First-principles data

At the MACE-MPA-0+D3(BJ) (machine-learned potential) level, AgGaP2Se4S2 in C2 shows a heat of formation of -0.29 eV/atom.

At the rSCAN level, CuAsO₂ in C2 (remark: doubtful: it includes the strain energy of another functional's geometry) shows a heat of formation of -0.96 eV/atom.

At the r²SCAN+D3(BJ) level, Au₃InSb₂ in I4/mmm shows a heat of formation of -0.09 eV/atom.

According to HSE06, ordered Hf₁.₅Zr₀.₅Rh in P4/mmm (remark: doubtful: it includes the strain energy of another functional's geometry) has a heat of formation of -0.68 eV/atom.

According to r2SCAN, Mg6IrZn in I4/mmm has a heat of formation of -0.16 eV/atom.

At the PBEsol level, HgAlGaSe2 in C2/m shows a heat of formation of -0.45 eV/atom.

At the PBEsol level, TiCoGeSi in Pmn2₁ shows a heat of formation of -0.48 eV/atom.

At the r2SCAN level, Au₂Ag₃ in Immm shows a heat of formation of -0.07 eV/atom.

According to r2SCAN, a sheet of Zr₂Sn₃S₃Se₇ in Cm (1-layer slab) (remark: doubtful: it includes the strain energy of another functional's geometry) has a heat of formation of -0.86 eV/atom.

At the SevenNet-0+D3(BJ) (machine-learned potential) level, a sheet of SnPtS₃Se in Cm (1-layer slab) shows a heat of formation of -0.35 eV/atom.

According to SCAN+rVV10, Sr₄Mg₄Ga₃Sn in Pm (remark: doubtful: it includes the strain energy of another functional's geometry) has a heat of formation of -0.43 eV/atom.

At the vdW-DF-cx level, In₂STe₂ in Imm2 (remark: doubtful: it includes the strain energy of another functional's geometry) shows a heat of formation of -0.33 eV/atom.

At the PET-OMat-S (machine-learned potential) level, IrFe4Ru4 in I4/mmm shows a heat of formation of 0.10 eV/atom.

According to SevenNet-l3i5 (machine-learned potential), Ca₅Ir₃S₉O₃ in P-62m has a heat of formation of -1.07 eV/atom.

According to PET-OMat-S (machine-learned potential), La₃TiBi₅ in P6₃/mcm has a heat of formation of -0.77 eV/atom.

At the PET-OMat-S (machine-learned potential) level, Sc₃AuGa₂ in P4/mmm shows a heat of formation of -0.66 eV/atom.

According to SevenNet-0 (machine-learned potential), HfVCo₂Si₂ in Pmn2₁ has a heat of formation of -0.74 eV/atom.

At the LAK level, LaYO₃ in R-3 shows a heat of formation of -3.82 eV/atom.

According to r2SCAN, a sheet of GaAlS₃ in Cmc2₁ (1-layer slab) (remark: doubtful: it includes the strain energy of another functional's geometry) has a heat of formation of -1.03 eV/atom.

At the SevenNet-l3i5 (machine-learned potential) level, In3AlSb4 in C2/m shows a heat of formation of -0.01 eV/atom.

At the PBEsol level, Sc₉Bi₃CN₂ in P-3m1 shows a heat of formation of -1.00 eV/atom.

According to PET-OMAD-S (machine-learned potential), Sc8Sn3GeSe4 in R-3m has a heat of formation of -1.18 eV/atom.

According to SevenNet-0 (machine-learned potential), Ga₂BiSbO₈ in Cmmm has a heat of formation of -1.41 eV/atom.

At the PBEsol level, ZrPtGe in Pnma shows a heat of formation of -1.06 eV/atom.